In3GaSe3S (P3m1) by HSE06@PBE -> computed smallest direct gap 1.035 eV